{"formula": "rock salt HgSe", "xc": "optB88-vdW", "average DOS within approximately ±0.2 eV of the Fermi level [states/eV per atom]": 0.572, "Fermi velocity averaged over the Fermi surface [10⁵ m/s]": 6.206}
{"formula": "HTT NiLa2O4", "case": "uniaxially strained by +1.5% along [001]", "expt.": "unstrained NiLa2O4 (phase not stated): ordered moment 1.68 μB (for Ni, neutron diffraction)", "xc": "r²SCAN", "remark": "not the ground state", "average DOS within approximately ±0.2 eV of the Fermi level [states/eV per atom]": 0.053, "degree of spin polarisation around E_F [%]": 10.88, "largest single-site spin moment (m_max) [μ_B]": 1.654, "E_strain [meV atom⁻¹]": 1.973, "uniaxial stress (tension positive) [GPa]": 3.148}
{"formula": "SnPt4Sc5", "sg": "P4/mmm", "case": "[100] axis strained by +2.4%, remaining dimensions unchanged", "xc": "r²SCAN", "average DOS within approximately ±0.2 eV of the Fermi level [states/eV per atom]": 0.556, "uniaxial stress (tension positive) [GPa]": 2.820}
{"formula": "Ga5Ir2Ba", "sg": "Immm", "case": "with the lattice vectors of BaNi2Ga5", "xc": "PBEsol", "average DOS within approximately ±0.2 eV of the Fermi level [states/eV per atom]": 0.421, "Voigt–Reuss–Hill shear modulus [GPa]": 39.21, "VRH Young's modulus [GPa]": 105.9, "polycrystalline Poisson's ratio ν (Hill average)": 0.351, "longitudinal sound velocity v_l (polycrystalline) [km/s]": 4.083, "aggregate shear-wave velocity V_S [km/s]": 1.958}
{"formula": "Nb2AuC", "sg": "P63/mmc", "case": "+3% biaxial strain in the (11-20) plane, other dimensions held", "xc": "vdW-DF-cx", "average DOS within approximately ±0.2 eV of the Fermi level [states/eV per atom]": 0.568}
{"formula": "NiZrGe4", "sg": "P4/mmm", "case": "(001) in-plane biaxial strain of -1%", "xc": "r²SCAN", "average DOS within approximately ±0.2 eV of the Fermi level [states/eV per atom]": 0.421, "E_strain [meV atom⁻¹]": 1.812, "direction-averaged in-plane stress σ_ip (positive for tension) [GPa]": -1.533}
{"formula": "V4W3", "sg": "I4/mmm", "case": "+2.4% shear strain between [110] and [001]", "xc": "PBEsol", "average DOS within approximately ±0.2 eV of the Fermi level [states/eV per atom]": 0.976, "E_strain [meV atom⁻¹]": 0.532, "shear stress component [GPa]": 0.750}
{"formula": "HgAuTa4C2", "sg": "P-6m2", "xc": "WC", "average DOS within approximately ±0.2 eV of the Fermi level [states/eV per atom]": 0.400}